At the r²SCAN level, w-BN (-0.5% biaxial strain in the (11-20) plane) shows an E(ε) − E(0) of 1.123 meV atom⁻¹ and a mean in-plane stress σ_∥ (positive = tensile) of -5.418 GPa. At the HSE06 level, SnSiC in P-3m1 (-1.5% uniaxial strain along [1-100]) shows an E(ε) − E(0) of 2.636 meV atom⁻¹ and a σ (uniaxial, tension positive) of -3.189 GPa. At the r2SCAN+D3(BJ)-ATM level, In3Ga2As4Sb in R3m, no. 160 (+1% biaxial strain in the (0001) plane) shows an E(ε) − E(0) of 2.055 meV atom⁻¹ and a mean in-plane stress σ_∥ (positive = tensile) of 1.193 GPa. At the r2SCAN+D3(BJ)-ATM level, KAsF4 in C2, no. 5 (+1.5% biaxial strain in the (001) plane, other dimensions held) shows an E(ε) − E(0) of 1.177 meV atom⁻¹ and a mean in-plane stress σ_∥ (positive = tensile) of 0.717 GPa. At the PBEsol level, HfSiO4 in I41/amd (-1% uniaxial strain along [110]) shows an E(ε) − E(0) of 0.539 meV atom⁻¹ and a σ (uniaxial, tension positive) of -1.595 GPa. At the LDA level, ordered Mg0.75Cd0.25S in P-43m, no. 215 (-2.25% uniaxial strain along [001]) shows an E(ε) − E(0) of 1.067 meV atom⁻¹ and a σ (uniaxial, tension positive) of -0.631 GPa. At the r²SCAN level, Cs2MgH4 in I4/mmm, no. 139 (+1.6% uniaxial strain along [100]) shows an E(ε) − E(0) of 0.466 meV atom⁻¹ and a σ (uniaxial, tension positive) of 0.477 GPa. According to rVV10, Ga2TeSe in P-6m2 (-1.2% uniaxial strain along [11-20]) has an E(ε) − E(0) of 0.866 meV atom⁻¹ and a σ (uniaxial, tension positive) of -0.824 GPa. According to SevenNet-l3i5 (machine-learned potential), Hf2Pt2ZnHg in C2/m, no. 12 (+1.6% biaxial strain in the (001) plane, other dimensions held) has an E(ε) − E(0) of 8.451 meV atom⁻¹ and a mean in-plane stress σ_∥ (positive = tensile) of 4.447 GPa. At the optB88-vdW level, ordered Cd0.5Mg0.5S in Pmn2_1, no. 31 (+2.4% uniaxial strain along [001]) shows an E(ε) − E(0) of 1.172 meV atom⁻¹ and a σ (uniaxial, tension positive) of 0.715 GPa. At the PBEsol level, ordered AlAs0.5Sb0.5 in R3m, no. 160 (-0.5% uniaxial strain along [11-20]) shows an E(ε) − E(0) of 0.189 meV atom⁻¹ and a σ (uniaxial, tension positive) of -0.441 GPa. At the rVV10 level, Mo2SSeTe2 in R3m, no. 160 (+1.2% biaxial strain in the (0001) plane) shows an E(ε) − E(0) of 3.419 meV atom⁻¹ and a mean in-plane stress σ_∥ (positive = tensile) of 1.966 GPa.